DFT results

[r2SCAN with HSE06 band edges] zinc-blende AlP, hydrogen replacing phosphorus: (+2/0) charge transition level above the VBM = 1.23 eV, (+2/0) charge transition level below the CBM = 1.05 eV
[DFT (PBEsol)] wz-Al0.83Sc0.17N with a cation-site Lu concentration of 12.5%, stress-free, one quasi-random Al34Sc8Lu6N48 cell, lowest unconstrained path found for polarization reversal in 48 formula units (remark: not checked against measurements): barrier height for polarization switching = 56.3 meV per formula unit
[optB88-vdW//rev-vdW-DF2] H-transfer step from adsorbed CH3C(C)OH to the Rh(211) surface, CH3C(C)OH* → CH2C(C)OH* + H* (remark: the same calculation in rev-vdW-DF2 missed its lab check): ETS − EIS, with the adsorbed reactant as initial state = 0.42 eV
[transition-state theory on r2SCAN+rVV10] β-Si3N4(0001) bearing 6.0 NH2 groups and 6.0 NH groups per nm², reaction N-Si(SiCl3)Cl2* + H → N-Si(SiCl3)Cl* + HCl (ligand's removal by a hydrogen atom; following N-H* + Si2Cl6 → N-Si(SiCl3)Cl2* + HCl; the grafted Si is bonded to one NH of the surface; SiCl3 = trichlorosilyl), 1.50 nm² cell (remark: not checked against measurements): base-10 logarithm of the per-site rate (s⁻¹, per free site) of barrier crossing from the gas at 1 Torr and 100 °C = -0.7, base-10 logarithm of the per-site rate (s⁻¹, per free site) of barrier crossing from the gas at 1 Torr and 200 °C = 0.6, base-10 logarithm of the per-site rate (s⁻¹, per free site) of barrier crossing from the gas at 1 Torr and 300 °C = 1.4, base-10 logarithm of the per-site rate (s⁻¹, per free site) of barrier crossing from the gas at 1 Torr and 400 °C = 2.0
[DFT (r2SCAN)] fcc Cu Σ3 (331)/(5 5 11) [1-10] asymmetric tilt grain boundary: distance from the centre of the largest interstitial void to the nearest atomic nucleus = 1.90 angstrom
[r2SCAN+rVV10] a free-standing (110) film of 8 cation layers cut from cubic (fluorite, Fm-3m) CeO2, with 2 HF taken up on each face per 42 Å² cell (remark: not checked against measurements; sensitive to the arrangement of H): ⟨d(H2O–cation)⟩ for H2O bound to 1 cation (lower-vacuum-level surface) = 2.53 angstrom, ⟨q_Bader⟩ for H2O coordinated by 1 cation on the lower-E_vac surface = 0.03 e
[B2GP-PLYP-D3(BJ)//ωB97X-D3(BJ)] gas-phase ion-pair formation e⁻ + HiPr-fmd → iPr-fmd⁺ (rearranged) + H⁻ + e⁻, parent molecule: N,N'-diisopropylformamidine (remark: not checked against measurements): thermochemical threshold at 0 K = 9.10 eV
[harmonic transition-state theory on r2SCAN+rVV10//rev-vdW-DF2] the reaction CH3NH2* → CH3NH* + H* on Al/Ir-terminated IrAl(110) (remark: the same calculation in rev-vdW-DF2 missed its lab check on barriers): log10 of the forward rate constant in s⁻¹ at 200 °C = 2.7, log10 of the forward rate constant in s⁻¹ at 300 °C = 4.6, log10 of the forward rate constant in s⁻¹ at 400 °C = 5.9, log10 kb (s⁻¹ per site, unit coverages) at 300 °C = 2.1, log10 γ at 300 °C, γ = reaction probability per gas-surface collision = -1.5
[r2SCAN+rVV10//rev-vdW-DF2] the reaction TiCpCl3* + AlH3* → TiCpCl2* + AlH3Cl* on Al-terminated γ-TiAl(110) (remark: this method puts whole depositions too far uphill; the energy of spin polarization is rev-vdW-DF2's; a bond is so stretched that an adsorbate may be little more than its pieces; the slab's lower magnetic state isn't used): reaction energy with each species adsorbed separately = -1.60 eV
[r2SCAN+rVV10] non-crystalline Al2O3 with 7.2 F atoms per square nanometre, ligand transfer F* + AlCl(CH3)2 → CH3* + AlFCl(CH3), which hands CH3 to a top Al atom (originally bonded to 2 O and 2 F), 1.11 nm² cell (remark: this method missed its lab check on barriers; a higher saddle may lie on the way; one patch of a glass that a learned potential made; the surface is metastable, as it has a lower form): reaction barrier with respect to the adsorbed reactant = 1.02 eV, transition-state energy relative to the separated reactants = -0.96 eV, Ea,rev (from the adsorbed products) = 0.48 eV, overall activation barrier including product desorption (maximum energy increase from any state to a subsequent one) = 1.88 eV
[harmonic transition-state theory on rev-vdW-DF2] dissociation step *SiClN(CH3)2 → *N(CH3)2 + *SiCl on the (111) facet of NiSi terminated by both Ni and Si (remark: this method missed its lab check on barriers; the saddle has no imaginary mode on a rigid slab; the barrier may be too low, as DFT didn't follow the whole path): log10 kb (s⁻¹ per site, unit coverages) at 300 °C = 5.0
[HSE06 on r2SCAN+rVV10 geometries] vacancy-compensated Ba-doped Pca2₁ ZrO2, Ba on 3.12% of cation sites and vacancies on 1.56% of O sites, (001) film at -3% biaxial strain, one quasi-random Zr31BaO63 cell, uniform polarization reversal with the polar and spacer layers swapping roles: calculated Eg (at the transition state) = 5.27 eV
[DFT (LDA)] Zn and Si co-doped wurtzite GaN (8.33% and 8.33% of cation sites, respectively), (0001) film at +2% biaxial strain, one quasi-random Ga40Zn4Si4N48 cell, single domain (remark: not checked against measurements): elastic stiffness constant C11 = 326 GPa, elastic stiffness constant C12 = 107 GPa, elastic stiffness constant C13 = 94 GPa, elastic stiffness constant C33 = 359 GPa, elastic stiffness constant C44 = 97 GPa
[hybrid DFT (HSE06)] monoclinic P21/c ZrO2 doped with 6.25% Ti on the cation sites, stress-free, one quasi-random Zr30Ti2O64 cell: mean static k value at fixed strain = 20.8, smallest eigenvalue of the static εr tensor at zero strain change = 16.9, intermediate principal value of the clamped static dielectric tensor = 21.4, greatest principal value of the static relative permittivity tensor at zero strain change = 24.2
[hybrid DFT (HSE06)] 3C-SiC, boron replacing carbon, 3C polytype, charge +1, spin 1, about C3v symmetry, nucleus: C with 4 Si at 1.86 to 1.89 Å, 3.17 Å from the atom with the most spin, mean of 3 alike (remark: the ground state is unsure): isotropic HFCC for ¹³C = 0.83 MHz, axial component b of the carbon-13 hyperfine tensor (A∥ = a + 2b) = 1.80 MHz, net spin within the atom's Voronoi cell = 0.028 electrons, spin-up minus spin-down s occupation in the atom's PAW sphere = 0.001 electrons, p-orbital spin population in the atom's PAW sphere = 0.017 electrons
[optB88-vdW//rev-vdW-DF2] reaction Ru(C2H5)Cp(CO)2* → Ru(C2H5)Cp(CO)* + CO* on Ru(0001) precovered with 10.1 H per nm², 1.59 nm² cell (remark: the same calculation in rev-vdW-DF2 missed its lab check on clean surfaces' barriers; the search may have missed a lower arrangement of the layer): ETS − EIS, with the adsorbed reactant as initial state = 0.15 eV, transition-state energy referenced to the vapor-phase reactant = -2.23 eV, coverage-induced shift of the transition-state energy from its clean-surface value, both relative to the gas phase = 0.36 eV